Relaxed structures from a DFT study of a C vacancy near the interface of SiO2 on 4H-SiC(11-20)

They can include metastable forms and reference structures, such as a clean host or a free molecule. Learned potentials proposed many of the starting structures, and made any amorphous part.

A periodic cell (C79H4O57Si106, charge -4), relaxed in r2SCAN:
246
Lattice="10.6618 0 0 0 10.0772 0 0.455 0.5969 26.1351" pbc="T T T"
C 8.104 2.112 0.519
Si 2.801 0.151 0.639
C 2.833 2.078 0.584
C 4.527 7.063 0.638
C 6.385 9.544 0.593
Si 8.104 0.202 0.723
Si 4.574 5.191 0.738
C 10.046 7.221 0.749
Si 6.301 7.661 0.698
C 1.081 9.511 0.734
Si 1.034 2.631 0.781
Si 6.325 2.716 0.79
C 0.931 4.526 0.778
C 6.336 4.59 0.831
Si 9.919 5.352 0.805
Si 1.175 7.665 0.9
Si 9.031 2.721 2.146
Si 5.441 0.08 2.156
Si 0.141 0.162 2.218
Si 3.705 2.655 2.2
C 3.683 4.542 2.244
C 7.267 7.101 2.212
Si 9.03 7.768 2.248
C 3.659 9.611 2.191
C 9.01 9.656 2.229
C 0.13 2.043 2.256
C 5.467 2.013 2.265
C 9.031 4.607 2.273
Si 1.911 5.163 2.298
Si 7.252 5.226 2.321
Si 3.759 7.732 2.257
C 1.983 7.029 2.374
Si 2.795 0.154 3.735
C 8.144 2.081 3.721
Si 6.352 7.753 3.732
C 6.357 9.629 3.75
Si 8.117 0.187 3.789
C 2.803 2.047 3.75
Si 1.022 2.666 3.797
Si 6.355 2.668 3.789
C 1.017 4.549 3.82
C 6.35 4.564 3.816
Si 4.575 5.197 3.795
Si 9.909 5.205 3.814
C 4.596 7.085 3.791
C 9.901 7.103 3.783
Si 1.026 7.714 3.838
C 1.019 9.596 3.76
Si 0.135 0.134 5.313
Si 5.48 0.164 5.301
C 0.135 2.038 5.324
C 5.47 2.054 5.324
Si 3.692 2.668 5.306
Si 9.022 2.679 5.299
C 3.692 4.556 5.326
C 9.018 4.568 5.335
Si 1.917 5.194 5.344
Si 7.238 5.207 5.341
C 7.235 7.103 5.305
Si 3.69 7.714 5.319
Si 9.015 7.727 5.32
C 3.69 9.604 5.298
C 9.016 9.611 5.309
C 1.914 7.083 5.352
C 2.801 2.044 6.843
C 8.131 2.048 6.842
Si 8.122 10.23 6.844
Si 1.023 2.667 6.867
Si 6.354 2.671 6.866
C 1.026 4.559 6.871
C 6.356 4.561 6.873
Si 4.579 5.194 6.866
Si 9.911 5.195 6.868
C 4.573 7.087 6.857
C 9.901 7.089 6.857
Si 1.018 7.717 6.871
Si 6.349 7.716 6.856
C 1.025 9.602 6.855
C 6.347 9.599 6.85
Si 2.804 10.224 6.854
C 5.465 2.039 8.403
C 10.796 2.046 8.404
Si 3.686 2.664 8.391
Si 9.019 2.666 8.396
C 3.693 4.555 8.399
C 9.024 4.555 8.395
Si 1.917 5.191 8.41
Si 7.246 5.191 8.409
C 1.908 7.085 8.409
C 7.237 7.084 8.392
Si 3.688 7.708 8.408
Si 9.015 7.71 8.397
C 3.686 9.594 8.392
C 9.016 9.6 8.393
Si 5.461 10.214 8.398
Si 10.801 10.228 8.397
C 2.8 2.034 9.919
C 8.123 2.036 9.931
C 6.361 4.549 9.94
C 1.039 4.559 9.939
Si 4.583 5.184 9.949
Si 9.922 5.185 9.929
C 4.564 7.074 9.947
C 9.909 7.08 9.922
Si 6.338 7.704 9.932
C 1.019 9.598 9.925
C 6.35 9.594 9.937
Si 2.802 10.212 9.937
Si 8.126 10.218 9.943
Si 1.023 2.67 9.957
Si 6.35 2.661 9.952
Si 1.027 7.712 9.961
C 9.033 4.538 11.446
C 5.466 2.04 11.499
C 10.777 2.046 11.492
Si 3.684 2.658 11.46
Si 9.015 2.656 11.474
C 3.711 4.543 11.479
Si 1.932 5.192 11.499
Si 7.261 5.179 11.475
C 1.903 7.088 11.515
C 7.232 7.074 11.453
Si 3.692 7.683 11.53
Si 8.999 7.699 11.454
C 3.705 9.573 11.469
C 9.01 9.589 11.473
Si 5.468 10.22 11.489
Si 10.787 10.235 11.469
C 2.754 1.994 12.922
C 1.009 9.621 12.947
C 8.12 2.011 13.029
C 1.075 4.543 13.012
C 6.413 4.543 13.034
Si 4.619 5.158 13.039
Si 9.969 5.18 12.952
C 4.602 7.036 13.046
C 9.866 7.048 12.951
Si 0.922 7.749 13.045
Si 6.349 7.708 13.004
C 6.353 9.598 13.017
Si 2.778 10.181 12.992
Si 1.033 2.679 13.057
Si 6.357 2.651 13.066
Si 8.155 10.181 13.058
Si 3.588 2.551 14.447
Si 2.143 5.41 14.434
Si 9.04 2.698 14.461
C 9.094 4.577 14.489
Si 7.341 5.276 14.511
C 7.29 7.137 14.515
C 3.702 9.501 14.502
C 5.379 1.968 14.584
C 10.771 2.005 14.589
C 3.808 4.405 14.573
Si 9.072 7.665 14.556
C 9.109 9.518 14.554
Si 5.442 10.152 14.576
Si 3.683 7.519 14.723
O 0.872 7.736 14.713
Si 10.9 10.159 14.652
H 8.578 9.875 15.443
H 2.884 2.123 15.66
O 1.08 5.256 15.719
Si 1.839 8.613 15.797
O 6.223 9.438 15.85
O 3.068 9.819 15.82
O 5.529 2.619 15.901
Si 5.043 4.215 15.949
O 6.505 4.925 15.878
Si 10.124 5.33 15.885
O 9.55 6.851 15.95
O 4.858 7.189 15.905
O 8.532 2.346 16.014
O 0.432 2.487 15.99
Si 6.358 7.794 15.986
Si 9.79 2.826 16.94
O 9.785 4.437 17.23
O 1.365 8.023 17.283
O 4.381 4.571 17.382
O 7.045 7.516 17.456
O 9.736 2.085 18.364
Si 1.66 7.986 18.841
Si 4.545 4.358 18.945
Si 7.193 8.187 18.91
O 8.618 8.974 19.025
O 3.266 8.15 19.085
O 5.858 9.101 19.112
O 4.011 2.911 19.36
O 6.099 4.439 19.369
O 0.656 9.101 19.489
O 3.728 10.52 19.587
O 1.364 6.61 19.694
O 3.71 5.445 19.779
Si 4.386 9.082 19.771
Si 9.304 2.184 19.906
O 7.749 2.549 20.105
Si 9.828 9.311 20.069
O 1.707 2.065 20.241
O 7.208 7.166 20.163
Si 3.299 1.807 20.252
O 9.623 0.755 20.558
Si 6.85 3.772 20.634
O 10.15 3.293 20.72
Si 2.417 5.831 20.658
Si 0.983 3.082 21.272
O 1.716 4.519 21.283
O 7.716 4.928 21.338
O 4.551 8.695 21.337
O 9.723 8.438 21.416
Si 7.142 6.413 21.586
O 5.779 3.302 21.728
O 3.713 1.801 21.812
O 2.962 6.705 21.918
O 5.606 6.414 22.115
Si 4.357 7.432 22.333
Si 5.008 2.243 22.657
O 1.028 2.412 22.75
O 8.066 7.047 22.743
Si 8.975 8.376 22.841
O 5.952 0.981 22.918
O 8.01 9.63 23.101
Si 7.223 0.719 23.899
O 8.124 2.075 23.889
O 4.343 7.925 23.861
O 4.547 2.912 24.033
O 10.108 8.261 23.985
O 10.059 3.817 24.065
Si 0.878 3.183 24.169
O 2.258 4.049 24.329
O 7.601 4.583 24.44
Si 8.659 3.333 24.771
Si 3.659 3.668 25.145
O 6.496 10.536 25.327
Si 3.944 8.344 25.379
Si 10.29 8.971 25.43
O 4.338 5.097 25.529
Si 7.755 5.809 25.535
O 7.423 7.419 25.474
O 0.96 9.935 25.492
O 3.862 9.982 25.47
O 9.138 10.113 25.522
O 0.79 2.463 25.614
H 6.019 2.907 25.743
O 9.369 5.656 25.699
O 2.455 7.73 25.696
H 1.917 5.528 26.051

A periodic cell (C79H4O57Si106, charge -1, net moment 1 μB), relaxed in r2SCAN:
246
Lattice="10.6618 0 0 0 10.0772 0 0.455 0.5969 26.1351" pbc="T T T"
C 8.099 2.112 0.519
Si 2.801 0.152 0.616
C 2.824 2.076 0.575
C 4.546 7.077 0.65
C 6.415 9.517 0.619
Si 8.115 0.209 0.715
Si 4.568 5.188 0.718
C 10.045 7.219 0.737
Si 6.338 7.622 0.662
Si 1.018 2.631 0.763
Si 6.326 2.723 0.767
C 0.929 4.528 0.774
C 6.333 4.595 0.812
Si 9.917 5.35 0.783
C 1.082 9.511 0.752
Si 1.17 7.667 0.886
Si 9.017 2.726 2.136
Si 5.444 0.146 2.165
Si 0.122 0.168 2.224
Si 3.694 2.665 2.182
C 3.681 4.55 2.235
C 7.265 7.104 2.219
Si 3.714 7.71 2.248
Si 9.042 7.768 2.234
C 3.67 9.614 2.19
C 9.01 9.655 2.227
C 5.458 2.035 2.253
C 0.117 2.052 2.254
C 9.023 4.617 2.264
Si 1.907 5.159 2.287
Si 7.245 5.22 2.308
C 1.977 7.03 2.368
Si 2.796 0.162 3.749
C 2.79 2.055 3.734
C 8.13 2.084 3.716
C 6.352 9.612 3.724
Si 8.123 0.19 3.761
Si 1.008 2.676 3.793
Si 6.347 2.678 3.784
C 1.013 4.558 3.813
C 6.345 4.568 3.809
Si 4.573 5.195 3.783
Si 9.906 5.209 3.807
C 4.606 7.095 3.772
C 9.91 7.111 3.782
Si 1.032 7.715 3.827
Si 6.374 7.727 3.768
C 1.022 9.605 3.761
Si 0.128 0.163 5.313
Si 5.459 0.161 5.289
C 0.124 2.054 5.32
C 5.459 2.054 5.312
Si 3.68 2.677 5.294
Si 9.012 2.688 5.295
C 3.684 4.568 5.314
C 9.015 4.575 5.328
Si 1.909 5.198 5.341
Si 7.238 5.202 5.339
C 1.915 7.094 5.349
C 7.247 7.099 5.31
Si 3.694 7.718 5.315
Si 9.019 7.728 5.322
C 3.683 9.607 5.289
C 9.008 9.62 5.298
Si 2.792 0.159 6.843
Si 8.121 0.166 6.847
C 2.791 2.054 6.829
C 8.122 2.061 6.835
C 4.577 7.093 6.847
C 1.013 9.61 6.85
C 6.345 9.608 6.83
Si 1.013 2.681 6.864
Si 6.344 2.679 6.859
C 1.02 4.57 6.867
C 6.35 4.568 6.864
Si 4.575 5.198 6.859
Si 9.907 5.204 6.866
C 9.907 7.101 6.855
Si 1.023 7.722 6.882
Si 6.352 7.719 6.852
C 5.455 2.053 8.391
C 10.784 2.06 8.399
Si 3.676 2.676 8.381
Si 9.01 2.684 8.392
C 3.688 4.565 8.387
C 9.02 4.572 8.392
Si 1.913 5.204 8.408
Si 7.243 5.199 8.404
C 1.907 7.099 8.411
C 7.24 7.094 8.385
Si 3.684 7.714 8.396
Si 9.017 7.723 8.4
C 3.675 9.602 8.376
C 9.005 9.613 8.381
Si 5.451 10.234 8.384
Si 10.784 10.242 8.4
C 2.783 2.043 9.902
C 8.115 2.058 9.926
Si 1.012 2.689 9.95
Si 6.34 2.674 9.945
C 1.034 4.578 9.935
C 6.36 4.561 9.935
Si 4.582 5.19 9.935
Si 9.92 5.206 9.929
C 4.572 7.083 9.919
C 9.909 7.101 9.929
Si 6.347 7.71 9.931
C 0.999 9.617 9.937
C 6.333 9.602 9.917
Si 2.781 10.226 9.928
Si 8.109 10.239 9.927
Si 1.022 7.728 9.972
Si 3.667 2.657 11.443
C 5.445 2.041 11.479
C 10.768 2.085 11.493
Si 9.004 2.69 11.471
C 3.702 4.538 11.456
C 9.045 4.576 11.457
Si 1.936 5.221 11.482
Si 7.265 5.19 11.473
C 1.903 7.113 11.508
C 7.253 7.086 11.453
Si 3.682 7.684 11.482
Si 9.024 7.731 11.473
C 3.663 9.577 11.456
C 8.986 9.619 11.456
Si 5.425 10.224 11.464
Si 10.763 10.264 11.482
C 2.735 1.993 12.91
C 8.093 2.043 13.014
Si 1.034 2.732 13.042
C 6.408 4.532 13.022
C 1.113 4.619 13.03
Si 4.629 5.116 13.002
Si 9.98 5.244 12.969
C 4.608 6.993 12.955
C 9.901 7.12 13.011
Si 6.333 7.702 12.978
C 6.292 9.591 12.984
C 0.948 9.661 13.019
Si 2.737 10.179 12.997
Si 8.066 10.219 12.999
Si 6.328 2.641 13.052
Si 1.016 7.776 13.158
Si 3.575 2.523 14.438
Si 8.995 2.769 14.451
C 9.082 4.642 14.484
Si 7.313 5.282 14.505
Si 2.203 5.43 14.494
C 7.233 7.137 14.517
Si 3.66 7.413 14.544
Si 8.981 7.72 14.534
C 3.643 9.364 14.48
C 8.968 9.574 14.483
Si 10.67 10.282 14.541
C 5.351 1.927 14.564
C 10.731 2.092 14.557
C 3.806 4.375 14.564
Si 5.387 10.103 14.566
H 8.455 9.943 15.38
H 2.873 2.034 15.635
O 1.075 5.392 15.691
O 4.75 7.155 15.823
O 6.148 9.399 15.846
O 3.004 9.584 15.787
O 0.418 2.576 15.923
O 5.503 2.579 15.877
O 6.489 4.905 15.866
Si 10.116 5.417 15.868
O 9.652 6.987 15.877
Si 1.681 8.533 15.884
O 8.527 2.412 16.006
Si 5.036 4.181 15.963
Si 6.257 7.756 15.991
O 0.519 9.703 15.978
Si 9.795 2.904 16.922
O 9.793 4.522 17.2
O 1.561 7.706 17.3
O 4.38 4.529 17.394
O 6.943 7.448 17.446
O 9.793 2.163 18.331
Si 1.703 7.819 18.888
Si 7.158 8.119 18.907
Si 4.556 4.264 18.96
O 8.6 8.874 18.971
O 5.846 9.058 19.125
O 3.294 8.022 19.172
O 4.061 2.785 19.307
O 6.111 4.372 19.368
O 0.636 8.947 19.385
O 3.67 10.413 19.625
O 3.709 5.299 19.841
O 1.378 6.487 19.78
Si 4.389 9.008 19.817
Si 9.34 2.153 19.874
Si 9.826 9.229 19.989
O 7.782 2.496 20.074
Si 3.305 1.741 20.241
O 1.721 2.035 20.236
O 7.187 7.104 20.164
O 9.669 0.69 20.427
Si 6.883 3.709 20.624
Si 2.443 5.723 20.741
O 10.161 3.222 20.762
Si 0.995 3.006 21.304
O 7.741 4.869 21.334
O 1.728 4.437 21.399
O 9.707 8.435 21.388
O 4.597 8.636 21.381
Si 7.17 6.352 21.591
O 5.838 3.212 21.733
O 3.716 1.779 21.804
O 3.01 6.622 21.974
O 5.65 6.349 22.169
Si 4.4 7.366 22.359
Si 5.005 2.206 22.657
O 8.108 6.999 22.74
O 1.028 2.312 22.78
Si 8.98 8.355 22.816
O 5.887 0.913 22.998
O 7.979 9.573 23.144
Si 7.182 0.659 23.929
O 8.07 2.022 23.929
O 4.386 7.891 23.888
O 4.543 2.919 24.021
O 10.039 3.766 24.047
O 10.128 8.277 23.965
Si 0.861 3.133 24.159
O 2.224 4.025 24.341
O 7.591 4.557 24.433
Si 8.641 3.298 24.745
Si 3.642 3.666 25.116
Si 3.956 8.343 25.367
Si 10.299 8.974 25.405
O 6.469 10.472 25.389
O 4.317 5.096 25.529
Si 7.765 5.791 25.503
O 7.446 7.415 25.464
O 0.965 9.949 25.524
O 3.866 9.983 25.474
O 9.146 10.111 25.527
O 0.762 2.446 25.628
H 6.011 2.884 25.736
O 9.376 5.647 25.678
O 2.468 7.737 25.701
H 1.91 5.524 26.04

A periodic cell (C79H4O57Si106, charge +1, net moment 1 μB), relaxed in r2SCAN:
246
Lattice="10.6618 0 0 0 10.0772 0 0.455 0.5969 26.1351" pbc="T T T"
C 8.103 2.116 0.518
Si 2.806 0.159 0.617
C 2.829 2.08 0.577
C 6.418 9.521 0.614
Si 8.118 0.215 0.709
Si 4.572 5.193 0.718
C 4.553 7.08 0.668
C 10.05 7.224 0.741
Si 6.343 7.626 0.659
Si 1.023 2.636 0.761
Si 6.33 2.726 0.762
C 0.933 4.532 0.772
C 6.336 4.598 0.81
Si 9.921 5.355 0.777
C 1.088 9.516 0.755
Si 1.176 7.672 0.884
Si 9.02 2.731 2.128
Si 0.124 0.174 2.218
Si 5.446 0.151 2.157
Si 3.697 2.67 2.178
C 3.683 4.553 2.238
C 7.268 7.109 2.221
Si 9.044 7.773 2.229
C 3.673 9.618 2.196
C 9.012 9.66 2.227
C 5.461 2.039 2.254
C 0.119 2.057 2.256
C 9.025 4.622 2.263
Si 1.91 5.164 2.28
Si 7.247 5.225 2.301
Si 3.717 7.715 2.251
C 1.981 7.034 2.37
Si 2.797 0.168 3.743
C 2.791 2.06 3.737
C 8.131 2.088 3.717
C 6.353 9.616 3.724
Si 8.124 0.196 3.752
Si 1.009 2.681 3.785
Si 6.349 2.683 3.775
C 1.013 4.562 3.812
C 6.345 4.573 3.809
Si 4.574 5.2 3.777
Si 9.906 5.213 3.798
C 4.607 7.099 3.78
C 9.911 7.115 3.784
Si 1.031 7.72 3.816
Si 6.375 7.733 3.761
C 1.024 9.609 3.762
Si 0.128 0.167 5.299
Si 5.459 0.167 5.279
C 0.123 2.057 5.32
C 5.459 2.059 5.313
Si 3.681 2.682 5.285
Si 9.012 2.692 5.283
C 3.682 4.573 5.316
C 9.012 4.579 5.327
Si 1.908 5.202 5.327
Si 7.237 5.208 5.329
C 1.916 7.097 5.346
C 7.246 7.104 5.313
Si 3.693 7.723 5.308
Si 9.016 7.734 5.31
C 3.684 9.612 5.294
C 9.008 9.624 5.299
Si 2.793 0.165 6.832
Si 8.12 0.172 6.834
C 2.79 2.06 6.833
C 8.12 2.065 6.836
Si 6.343 2.686 6.848
Si 4.572 5.204 6.848
Si 6.349 7.727 6.841
C 1.014 9.613 6.847
C 6.344 9.615 6.834
Si 1.012 2.683 6.85
C 1.014 4.571 6.863
C 6.346 4.575 6.865
Si 9.902 5.207 6.852
C 4.575 7.099 6.853
C 9.904 7.104 6.855
Si 1.018 7.726 6.857
C 5.452 2.062 8.395
C 10.78 2.059 8.398
Si 3.675 2.683 8.369
Si 9.004 2.687 8.377
C 3.681 4.573 8.392
C 9.01 4.575 8.389
Si 1.906 5.2 8.386
Si 7.235 5.207 8.39
C 1.907 7.096 8.395
C 7.234 7.102 8.39
Si 3.684 7.723 8.383
Si 9.007 7.728 8.38
C 3.678 9.61 8.384
C 9.005 9.616 8.383
Si 5.454 10.245 8.373
Si 10.782 10.246 8.377
C 2.782 2.056 9.909
C 8.111 2.062 9.928
Si 1.005 2.676 9.933
Si 6.336 2.687 9.933
C 1.013 4.565 9.927
C 6.348 4.575 9.936
Si 4.575 5.203 9.922
Si 9.9 5.202 9.912
C 4.572 7.097 9.93
C 9.896 7.1 9.928
Si 1.007 7.728 9.902
Si 6.345 7.729 9.918
C 1.008 9.613 9.926
C 6.337 9.617 9.925
Si 2.788 10.24 9.918
Si 8.113 10.246 9.914
Si 3.667 2.679 11.434
Si 1.922 5.189 11.435
C 1.915 7.083 11.434
C 5.442 2.071 11.489
C 10.761 2.056 11.501
Si 8.988 2.683 11.463
C 3.691 4.566 11.468
C 9.015 4.573 11.451
Si 7.235 5.207 11.464
C 7.228 7.105 11.471
Si 3.687 7.719 11.46
Si 9.002 7.736 11.45
C 3.675 9.603 11.474
C 8.997 9.618 11.464
Si 10.773 10.236 11.455
Si 5.445 10.256 11.461
C 2.731 2.033 12.92
Si 0.985 7.714 12.893
C 8.08 2.06 13.02
Si 1.007 2.687 13.032
Si 6.322 2.702 13.044
C 1.047 4.585 12.994
C 6.368 4.59 13.031
Si 4.587 5.184 13.01
Si 9.916 5.215 12.957
C 4.547 7.07 13.011
C 9.911 7.099 13.009
Si 6.333 7.754 12.997
C 1.015 9.58 13.014
C 6.314 9.641 12.999
Si 2.775 10.232 13.003
Si 8.092 10.238 13.003
Si 3.552 2.595 14.45
Si 8.987 2.742 14.465
C 9.044 4.63 14.493
Si 1.996 5.249 14.456
Si 7.28 5.318 14.512
C 7.244 7.179 14.522
Si 8.997 7.728 14.543
C 3.73 9.581 14.527
C 9.013 9.575 14.491
Si 10.731 10.204 14.515
C 10.737 2.038 14.574
C 5.342 2.058 14.574
C 3.725 4.519 14.583
Si 3.77 7.708 14.596
Si 5.476 10.239 14.581
H 8.524 9.957 15.396
H 2.846 2.148 15.657
O 1.013 5.346 15.723
O 0.702 9.432 15.807
O 6.227 9.497 15.841
O 0.406 2.518 15.944
O 5.468 2.712 15.882
O 6.427 5.023 15.873
Si 10.035 5.393 15.899
O 9.661 6.981 15.877
O 4.78 7.3 15.85
O 3.216 9.793 15.927
O 8.513 2.38 16.008
Si 4.984 4.298 16.018
Si 6.326 7.854 16.022
Si 2.06 8.614 16.117
Si 9.773 2.856 16.951
O 9.743 4.481 17.209
O 4.337 4.627 17.439
O 1.768 7.713 17.402
O 6.995 7.524 17.456
O 9.796 2.112 18.344
Si 4.565 4.27 19
Si 1.79 7.814 19.026
Si 7.208 8.153 18.954
O 8.657 8.894 18.989
O 5.898 9.089 19.17
O 4.044 2.784 19.26
O 6.137 4.335 19.339
O 3.371 8.015 19.301
O 0.682 8.939 19.399
O 3.711 10.418 19.652
Si 9.366 2.142 19.908
O 3.755 5.285 19.926
O 1.427 6.47 19.851
Si 4.461 9.038 19.91
Si 9.873 9.23 20.032
O 7.807 2.476 20.083
Si 3.322 1.754 20.248
O 1.736 2.033 20.239
O 7.227 7.101 20.168
O 9.728 0.69 20.466
Si 6.908 3.699 20.62
O 10.194 3.236 20.749
Si 2.488 5.705 20.829
Si 1.015 2.993 21.327
O 7.771 4.864 21.309
O 9.745 8.418 21.407
O 1.76 4.418 21.452
O 4.673 8.665 21.462
Si 7.205 6.342 21.6
O 5.85 3.226 21.72
O 3.733 1.815 21.803
O 3.052 6.638 22.029
O 5.684 6.339 22.169
Si 4.454 7.367 22.408
Si 5.027 2.223 22.664
O 8.141 6.986 22.746
O 1.025 2.286 22.791
Si 9 8.349 22.833
O 5.906 0.926 22.987
O 7.992 9.568 23.136
Si 7.197 0.658 23.924
O 8.085 2.021 23.925
O 4.448 7.876 23.934
O 4.566 2.936 24.025
O 10.049 3.768 24.045
O 10.146 8.274 23.976
Si 0.864 3.123 24.166
O 2.23 4.011 24.341
O 7.595 4.558 24.43
Si 8.649 3.301 24.74
Si 3.649 3.671 25.116
Si 3.971 8.348 25.389
Si 10.308 8.98 25.411
O 6.477 10.472 25.382
O 4.315 5.103 25.534
Si 7.768 5.793 25.498
O 7.448 7.418 25.464
O 0.975 9.953 25.528
O 3.878 9.988 25.482
O 9.153 10.113 25.526
O 0.76 2.445 25.637
H 6.013 2.879 25.737
O 9.378 5.651 25.676
O 2.48 7.742 25.704
H 1.914 5.526 26.037

A periodic cell (C79H4O57Si106, charge +3, net moment 1 μB), relaxed in r2SCAN:
246
Lattice="10.6618 0 0 0 10.0772 0 0.455 0.5969 26.1351" pbc="T T T"
C 8.098 2.123 0.514
Si 2.834 0.196 0.6
C 2.831 2.1 0.572
C 6.426 9.522 0.6
Si 8.116 0.231 0.707
Si 1.022 2.635 0.744
Si 4.568 5.199 0.706
C 4.544 7.09 0.655
C 10.032 7.222 0.743
Si 6.339 7.629 0.653
C 1.073 9.564 0.707
Si 6.323 2.733 0.752
C 0.925 4.536 0.768
C 6.33 4.604 0.801
Si 9.903 5.335 0.778
Si 1.148 7.605 0.882
Si 5.45 0.16 2.15
Si 9.007 2.725 2.122
C 0.123 2.044 2.244
C 5.458 2.048 2.249
Si 3.696 2.682 2.176
C 3.679 4.569 2.233
C 7.257 7.108 2.221
Si 3.722 7.727 2.241
Si 9.021 7.77 2.246
C 3.667 9.627 2.183
C 9.002 9.656 2.23
Si 0.096 0.16 2.264
C 9.02 4.616 2.264
Si 1.903 5.159 2.277
Si 7.235 5.223 2.297
C 1.976 7.057 2.373
Si 2.799 0.177 3.741
C 2.791 2.067 3.734
C 8.129 2.09 3.715
C 6.346 9.619 3.72
Si 8.112 0.2 3.762
Si 1.013 2.68 3.785
Si 6.343 2.688 3.774
C 1.008 4.568 3.809
C 6.34 4.576 3.808
Si 4.569 5.207 3.777
Si 9.898 5.212 3.802
C 4.598 7.107 3.775
C 9.903 7.116 3.784
Si 1.02 7.722 3.833
Si 6.366 7.735 3.762
C 1.022 9.61 3.767
Si 0.121 0.175 5.309
Si 5.455 0.173 5.28
C 0.121 2.063 5.318
C 5.457 2.064 5.312
Si 3.68 2.689 5.287
Si 9.008 2.698 5.285
C 3.679 4.578 5.316
C 9.008 4.583 5.33
Si 1.906 5.204 5.334
Si 7.23 5.212 5.331
C 7.238 7.108 5.313
Si 3.689 7.729 5.308
Si 9.007 7.737 5.316
C 3.678 9.617 5.29
C 9.003 9.628 5.3
C 1.911 7.1 5.352
Si 2.789 0.173 6.831
Si 8.113 0.178 6.837
C 2.787 2.066 6.833
C 8.117 2.071 6.837
Si 6.34 2.691 6.849
Si 6.343 7.732 6.843
C 1.01 9.618 6.85
C 6.338 9.62 6.833
Si 1.011 2.69 6.852
C 1.011 4.578 6.871
C 6.342 4.58 6.868
Si 4.568 5.209 6.851
Si 9.897 5.212 6.857
C 4.568 7.105 6.853
C 9.898 7.109 6.859
Si 1.011 7.731 6.865
C 5.449 2.067 8.396
C 10.777 2.069 8.4
Si 3.674 2.688 8.369
Si 9.001 2.695 8.379
C 3.678 4.578 8.396
C 9.008 4.582 8.397
Si 1.904 5.205 8.397
Si 7.231 5.212 8.394
C 1.903 7.102 8.41
C 7.228 7.107 8.392
Si 3.681 7.73 8.383
Si 8.998 7.736 8.38
C 3.672 9.615 8.383
C 8.999 9.623 8.385
Si 5.448 10.251 8.373
Si 10.774 10.256 8.376
C 2.779 2.061 9.91
C 8.108 2.071 9.931
Si 1.006 2.69 9.93
Si 6.332 2.691 9.934
C 1.013 4.58 9.948
C 6.346 4.579 9.943
Si 4.573 5.205 9.925
Si 9.896 5.21 9.92
C 4.564 7.1 9.931
C 9.89 7.109 9.934
Si 0.993 7.742 9.903
Si 6.338 7.734 9.918
C 0.999 9.624 9.931
C 6.329 9.621 9.925
Si 2.784 10.246 9.913
Si 8.101 10.256 9.911
Si 3.666 2.678 11.432
Si 8.984 7.75 11.441
Si 10.75 10.271 11.437
C 5.439 2.071 11.493
C 10.756 2.08 11.497
Si 8.98 2.697 11.466
C 3.686 4.565 11.475
C 9.019 4.586 11.468
Si 1.925 5.193 11.462
Si 7.232 5.208 11.472
C 1.908 7.094 11.487
C 7.225 7.106 11.474
Si 3.691 7.723 11.459
C 3.666 9.603 11.471
C 8.986 9.63 11.464
Si 5.438 10.257 11.46
Si 0.892 7.833 12.803
C 2.732 2.028 12.921
C 8.08 2.065 13.021
Si 1.005 2.674 13.03
Si 6.323 2.695 13.046
C 1.061 4.598 13.037
C 6.363 4.582 13.04
Si 4.585 5.165 13.012
Si 9.916 5.227 12.978
C 4.555 7.046 12.991
C 9.906 7.115 13.028
Si 6.335 7.748 12.999
C 0.986 9.635 13.014
C 6.301 9.633 12.998
Si 2.769 10.232 12.992
Si 8.075 10.245 13.001
Si 3.576 2.531 14.456
Si 8.979 2.754 14.471
C 9.042 4.644 14.505
Si 7.271 5.315 14.521
C 7.228 7.173 14.532
Si 3.79 7.696 14.544
C 3.717 9.552 14.508
C 8.983 9.588 14.494
Si 10.689 10.236 14.526
C 5.364 2.031 14.582
C 10.73 2.057 14.575
C 3.744 4.463 14.613
Si 2.004 4.999 14.568
Si 8.973 7.743 14.565
Si 5.47 10.216 14.586
H 8.488 9.972 15.396
H 2.868 2.072 15.66
O 1.012 5.355 15.752
O 4.741 7.277 15.828
O 0.642 9.467 15.829
O 0.411 2.562 15.93
O 5.487 2.667 15.897
O 6.426 5.002 15.88
Si 10.015 5.405 15.921
O 9.667 6.995 15.882
O 6.196 9.471 15.852
O 3.171 9.668 15.897
O 8.519 2.385 16.012
Si 6.292 7.829 16.035
Si 5.007 4.247 16.054
Si 1.95 8.576 16.093
Si 9.773 2.865 16.962
O 9.735 4.49 17.224
O 4.328 4.598 17.448
O 1.724 7.644 17.355
O 6.964 7.48 17.457
O 9.808 2.108 18.341
Si 4.558 4.262 19.019
Si 1.767 7.782 18.994
Si 7.186 8.125 18.954
O 8.637 8.858 18.973
O 5.878 9.065 19.146
O 3.346 8.013 19.233
O 4.016 2.786 19.28
O 6.132 4.323 19.336
O 0.655 8.906 19.346
O 3.703 10.409 19.63
O 1.418 6.448 19.837
Si 9.358 2.123 19.905
O 3.759 5.302 19.926
Si 4.436 9.02 19.876
Si 9.858 9.204 20.005
O 7.8 2.464 20.072
Si 3.303 1.732 20.247
O 1.714 1.996 20.24
O 7.205 7.086 20.177
O 9.712 0.662 20.442
Si 6.903 3.684 20.617
O 10.179 3.212 20.758
Si 2.477 5.689 20.824
Si 1.005 2.971 21.318
O 7.757 4.849 21.322
O 1.761 4.391 21.436
O 9.749 8.402 21.393
O 4.638 8.636 21.427
Si 7.19 6.327 21.608
O 5.836 3.206 21.709
O 3.712 1.788 21.805
O 3.028 6.619 22.033
O 5.673 6.332 22.19
Si 4.432 7.354 22.392
Si 5.01 2.207 22.648
O 1.019 2.277 22.794
O 8.135 6.98 22.75
Si 8.998 8.341 22.812
O 5.891 0.909 22.979
O 8.007 9.566 23.146
Si 7.186 0.656 23.902
O 8.076 2.018 23.922
O 4.422 7.886 23.917
O 4.557 2.925 24.016
O 10.149 8.271 23.971
O 10.045 3.775 24.052
Si 0.861 3.129 24.151
O 2.22 4.025 24.342
O 7.588 4.56 24.426
Si 8.64 3.302 24.723
Si 3.649 3.683 25.092
Si 3.972 8.358 25.371
Si 10.261 8.942 25.412
O 6.481 10.463 25.371
O 4.308 5.114 25.523
Si 7.761 5.8 25.485
O 7.455 7.43 25.463
O 3.861 9.997 25.471
O 9.209 10.154 25.533
O 0.769 2.433 25.623
O 0.995 9.935 25.578
H 6.008 2.877 25.728
O 9.373 5.667 25.668
O 2.462 7.768 25.697
H 1.903 5.519 26.026
